Calculated properties

Zn4P2Sb3As3 [P1, #1] by SG4 (remark: doubtful: it includes the strain energy of another functional's geometry) -> energy of mixing ΔE_mix (reference states: Zn2PSb3 and Zn2PAs3, both in space group Cmc21) -5.313 meV atom⁻¹
Zn4P2SbAs5 [Cm, #8] by DFT-PBEsol -> energy of mixing ΔE_mix (reference states: Zn2PSb3 and Zn2PAs3, both in space group Cmc21) -2.057 meV atom⁻¹